Calculated properties

[r²SCAN+rVV10] SrGa4Se7 in Pmn21, (100) surface: surface energy = 0.56 J/m²
[r²SCAN] ordered LiTa₀.₁₂₅Nb₀.₈₇₅O₃ in R3, no. 146, (101̄1) surface plane: surface energy = 0.92 J/m²
[r²SCAN] Ba₃SrNb₂O₉ in P6₃/m, no. 176, (101̄4) surface plane: surface energy = 0.80 J/m²
[r²SCAN] Zr₅N₂ in C2/c, no. 15, (001) surface plane: surface energy = 2.21 J/m²
[r²SCAN] Zr₃N₄ in Pnma, no. 62, (100) surface plane: surface energy = 1.59 J/m²
[r²SCAN+U] Cu2ZnO4 in I41/amd, (105) surface (remark: may be polar): surface energy = 0.91 J/m²
[r²SCAN] Pr₄Ni₃C₅ in C2/m, no. 12, (001) surface plane, NSP calculation: surface energy = 1.24 J/m²
[r²SCAN] SrSn₃O₄ in P6̄2c, no. 190, (303̄1) surface plane (remark: perhaps lowered by a distortion): surface energy = 0.59 J/m²